Simulation summary

Q: What does rev-vdW-DF2 give for 3L WSe2 (AbA/BcB/AbA) (stacking listed bottom to top, anions in uppercase, symmetric dual-gate doping, electronic temperature 300 K, fixed atomic positions) (remark: not checked against measurements)?
A: The fraction of the added charge held by layer 1 from the bottom with the stack doped to 1×10¹³ electrons per cm² is 0.31, the fraction of the added charge held by layer 2 from the bottom with the stack doped to 1×10¹³ electrons per cm² is 0.39, the fraction of the added charge held by layer 3 from the bottom with the stack doped to 1×10¹³ electrons per cm² is 0.31, the fraction of the added charge held by layer 1 from the bottom with the stack doped to 3×10¹³ electrons per cm² is 0.33, the fraction of the added charge held by layer 2 from the bottom with the stack doped to 3×10¹³ electrons per cm² is 0.35 and the fraction of the added charge held by layer 3 from the bottom with the stack doped to 3×10¹³ electrons per cm² is 0.33.

Task: estimate the DFT-LDA result for a 3-layer WS2 slab with the stacking sequence AbA-CaC-AbA (stacking listed bottom to top, anions in uppercase, symmetric dual-gate doping, electronic temperature 300 K, fixed atomic positions) (remark: not checked against measurements).
Answer: fraction of the added charge held by layer 1 from the bottom with the stack doped to 1×10¹³ electrons per cm² 0.24, fraction of the added charge held by layer 2 from the bottom with the stack doped to 1×10¹³ electrons per cm² 0.53, fraction of the added charge held by layer 3 from the bottom with the stack doped to 1×10¹³ electrons per cm² 0.24, fraction of the added charge held by layer 1 from the bottom with the stack doped to 3×10¹³ electrons per cm² 0.26, fraction of the added charge held by layer 2 from the bottom with the stack doped to 3×10¹³ electrons per cm² 0.48 and fraction of the added charge held by layer 3 from the bottom with the stack doped to 3×10¹³ electrons per cm² 0.26